Calculated properties

[PBEsol at r2SCAN's lattice] ferroelectric orthorhombic HfO₂, nitrogen–tantalum complex (N_O–Ta_Hf), charge +2, at a 3-fold site of O, C1 symmetry, local vibrational mode: the only one (remark: its lab check passed, but had no case like this; may lie within the host's longitudinal optical band): harmonic vibrational frequency = 817 cm⁻¹
[ωB97X-D3(BJ)] protonolysis reaction WOF₄(g) + H₂O₂(g) → WO(OOH)F₃(g) + HF(g): length of the reacting W–F bond in the first reactant = 1.85 Å, W–F Mayer bond order in the first reactant (reacting bond) = 1.02, Hirshfeld stockholder charge of the first reactant's tungsten atom = 1.01 e, d(H–O) of the reacting bond in the second reactant = 0.97 Å, Mayer bond order (MBO) of the reactive H–O bond in the second reactant = 0.98
[r2SCAN+rVV10] a free-standing (-201) film of 6 cation layers cut from β (C2/m) Ga2O3, indexed on a 12.2 × 3.0 × 5.8 Å cell, 2×1 cell, with 1 × (O replaced by 2 Cl) on each face per 45 Å² cell (remark: not checked against measurements): mean cation q_Bader (cation layer 1 from the surface, two-face average) = 1.92 e, mean cation q_Bader (cation layer 2 from the surface, two-face average) = 1.93 e, mean cation q_Bader (cation layer 3 from the surface, two-face average) = 1.95 e
[r2SCAN+rVV10] free-standing ZrO₂ slab (parent phase: polar orthorhombic Pca21, orientation: (001), cation layers: 6), polarization along c, 1×2 surface cell, positive and negative polar surfaces bearing 2 OH⁻ and 2 H⁺ respectively, Ba-doped (1 on Zr sites, with 1 O vacancy, per 53 Å² cell), dopants in the surface cation layer on the negative side (remark: this method missed its lab check; includes a lasting rearrangement of the host): segregation energy of barium relative to its mid-film position, negative means favorable = -2.472 eV per Ba
[r2SCAN ΔSCF] amorphous In-Zn-O with In:Zn = 1:2, O atom (neighbours Zn at 1.98 Å (which has 4 O), In at 2.18 Å (5 O), In at 2.23 Å (6 O), Zn at 2.24 Å (3 O); 3.2 Å from the defect) at an O vacancy (charge 0; the missing O was bonded to 3 Zn; nearest metals Zn at 1.5 Å, Zn at 1.7 Å, Zn at 1.7 Å, Zn at 2.9 Å and Zn at 3.2 Å) (remark: not checked against measurements; a learned potential made the glass): O 1s XPS binding energy shift vs. the mean over O atoms in the defect-free film = -0.11 eV
[r²SCAN] ZrSi₂ [Cmcm, no. 63], vacancy-mediated migration of palladium, Zr-site substitution with a V_Zr partner, c < a < b setting: QTAIM (Bader) net atomic charge of Pd at the saddle point = -1.03 e, μ(Pd) at the transition state = 0 Bohr magnetons, saddle-point relaxation volume = 5.3 Å^3, shortest Pd–Si separation in the transition-state geometry = 2.27 Å, shortest Pd–Zr separation in the transition-state geometry = 2.93 Å
[harmonic transition-state theory on RPBE//rev-vdW-DF2] chlorine transfer to the surface (SiHCl₃* → SiHCl₂* + Cl*) on Si-terminated C54-TiSi₂(111) with an initial I adatom density of 5.9 nm⁻², slab area 1.36 × 10⁻¹⁴ cm² per cell (remark: the surface itself rearranges; an adsorbed state may be short-lived; the layer has a lower arrangement that the search missed; only an estimate, as no saddle converged): log10 of the reverse rate coefficient in s⁻¹ per surface site at 300 °C, for unit coverages of the reacting species = 0.5
[optB86b-vdW on r2SCAN geometries] PtAl2 [Fm-3m], Sc migration by the vacancy mechanism, on Al's site, paired with a vacancy of Al, rich limits set by the pure elements or spontaneous vacancies, ignoring other compounds (remark: the same calculation in r2SCAN missed its lab check; diffusion in real samples may be far faster): Pt-rich activation energy for diffusion via equilibrium vacancies = 1.76 eV, Al-rich activation energy for diffusion via equilibrium vacancies = 3.09 eV
[LC-ωPBE-D3(BJ)/SMD//B3LYP-D4] Hf–O bond cleavage in Hf(OH)₃-OHf(OH)₃ (HfO₂ cluster model) by HO₂⁻ in aqueous solution with the anion's O–O bond left intact, 3 added explicit waters, c(etchant) = 1 mol/L, via initial addition of the new group to the metal (remark: this method missed its lab check; the change with temperature is unreliable; the metal has fewer neighbors than in many solids, so may react far more easily than its film; the metal may hold too few waters; ωB97M-V's barriers on metals are below measured ones; forms with a further bridge, which can be much lower, were left out): decadic logarithm of the Eyring–Polanyi rate per bond in s⁻¹ at 80 °C with etchant at 1 mol dm⁻³ = 6.2
[GGA-PBEsol] single Ga adatom on the Pd(111) surface (remark: the same calculation in r2SCAN+rVV10 missed its lab check on metal adatoms): adatom adsorption energy E_ads (gas-phase atom as zero, negative if bound) = -4.478 eV
[r2SCAN with semicore states] amorphous Ga-Zn oxide (Ga:Zn = 1:2), O atom (bonded to 1 Ga and 2 Zn at 1.79 to 1.96 Å) (the lower in coupling of 2 such), defect-free, quenched sample 6 (remark: such values missed their lab check; a learned potential made the glass): C_Q(¹⁷O) = 4.87 MHz
[RPBE//r2SCAN+rVV10] bare TiO₂(101) in the anatase structure, reaction MeOH → OMe* + H* (dissociative adsorption), simulation box cross-sectional area: 1.16 nm2 (remark: not checked against measurements): reactant Ead (negative for exothermic adsorption) = -0.41 eV, energy of reaction from isolated reactants to product = -0.23 eV
[HSE06] Ti vacancy in a stack of amorphous Ta2O5 between TiN(001) electrodes with 5.2 more O per nm², site in the electrode's interface layer (interface 1), CN(N) = 5, CN(O) = 1, 8.6×10¹³ cm⁻² (remark: one site in one model; only its sign was checked against measurements): ΔΦe, positive for increasing effective work function = 0.01 eV
[PBEsol on HSE06 geometries] monoclinic ZrO₂, niobium–oxygen complex (Nb_Zr–Oᵢ), charge -2, spin 1/2, about C1 symmetry, nucleus: Zr with 7 O at 2.05 to 2.38 Å, 3.42 Å from the atom with the most spin: atomic spin population (Voronoi partitioning) = 0.009 electrons
[rev-vdW-DF2] H-passivated Si(100)-2×1 surface made up of H–Si–Si–H dimers, band of the Si-B stretch of BH bonded to B and Si (mixed with the motion of the slab's own bonds; one mode per cell) at the reacting site after the step Si-H* + B2H6 → Si-B2H5* + H2, computational cell 1.2 nm² in area (remark: not checked against measurements; the product may have lower forms): infrared intensity I⊥ (per cell, field perpendicular to the surface plane) = 1.8 km/mol
[harmonic transition-state theory on RPBE//rev-vdW-DF2] the reaction Rh(CF3C(O)CC(CF3)O)* → Rh* + CF3C(O)CC(CF3)O* on Rh(100): log10 of the reverse rate coefficient in s⁻¹ per surface site at 300 °C, for unit coverages of the reacting species = 4.3
[transition-state theory on r2SCAN+rVV10] single Ni adatom at a densely packed step edge of W(110) (remark: this method missed its lab check on barriers; the slab's magnetism may be an artefact): k_terrace per path for hopping (T = 25 °C) = 1900 s⁻¹, k_terrace per path for hopping (T = 100 °C) = 110000 s⁻¹, k_terrace per path for hopping (T = 250 °C) = 1.3e+07 s⁻¹, k_terrace per path for hopping (T = 400 °C) = 1.7e+08 s⁻¹
[rev-vdW-DF2] bare θ-TaN(0001), ending in Ta, ordered monolayer of the phosphonic acid C18H39O3P (R-PO(OH)2 → RPO3H* + ½ H2, R = octadecyl), packing density 4.48 molecules/nm², 1 per supercell (remark: this kind of calculation missed its lab check; such changes were mostly too negative): change in work function after coating (Δφ) = -3.43 eV
[HSE06] interstitial hydrogen in amorphous indium tin zinc oxide (In:Sn:Zn = 3:1:2), 145-atom supercell, sample 6, EF at the CBM, referenced to ½H₂ (remark: a learned potential made the glass; the activation energy is too high, to judge by measurements on In-Ga-Zn oxides): E_f + Em (lowest formation energy, long-range migration barrier), q = +1 = -0.02 eV
[G0W0@ωB97X-D3(BJ)//ωB97X-D3(BJ)] gaseous InF3(PMe3), name: trifluoro(trimethylphosphine)indium (remark: not checked against measurements): BE of occupied level 8 (levels counted from the highest, degeneracies grouped) = 15.2 eV, BE of occupied level 9 (levels counted from the highest, degeneracies grouped) = 15.7 eV, BE of occupied level 10 (levels counted from the highest, degeneracies grouped) = 16.4 eV, BE of occupied level 11 (levels counted from the highest, degeneracies grouped) = 16.8 eV, BE of occupied level 12 (levels counted from the highest, degeneracies grouped) = 19.4 eV, BE of occupied level 13 (levels counted from the highest, degeneracies grouped) = 24.3 eV
[HSE06] ordered AlSb₀.₅As₀.₅ [P4̄m2, no. 115], substitutional hafnium impurity at the aluminum site (Hf_Al), chemically ordered alloy, elemental reservoirs (Δμi = 0 for all species) (remark: a hybrid suits this metal reservoir poorly; not checked against measurements): midgap formation energy = 0.99 eV, lowest-formation-energy charge state at midgap = 1 e, defect formation energy of the +1 charge state for EF at the valence band edge = 0.32 eV, defect formation energy of the 0 charge state for EF at the valence band edge = 1.48 eV
[r2SCAN+rVV10] TiN/o-HfO₂/TiN stack in short circuit ((001)-oriented Pca2_1 film, Ti-terminated (111) electrodes), 8 cation planes thick, rock-salt TiN strained to fit the film, abrupt single-domain model, polarization counted from cubic fluorite, with 1/2 O added and 1/2 H added for each outermost cation at its top interface, at the bottom electrode (remark: this method missed its lab check; includes any change in the interface's bonding): change in electron Schottky barrier height on polarization reversal (P away from minus toward the electrode) = -0.15 eV, screening length λ_eff = -0.012 Å
[HISS] zircon-type HfSiO₄, substitutional vanadium impurity at the hafnium site, spin magnetic moments of 0 and 1 μB in charge states +1 and 0, respectively (remark: such barriers missed their lab check, and real ones can be far lower): classical barrier for hole capture at charge state 0 (configuration-coordinate diagram) = 0.01 eV, Marcus-theory energy barrier to hole capture, initial charge 0 = 0.01 eV
[RPBE//r2SCAN+rVV10] initially unpassivated iridium (100) surface with nitrogen adsorbed to an areal density of 13.6 atoms/nm², reaction N(g) → N(surface), periodic surface cell, 1.18 nm² in area (remark: r2SCAN+rVV10 missed its lab check; a rebuilt layer, which a real surface needn't reach): mean reaction energy between zero coverage and this coverage = -4.23 eV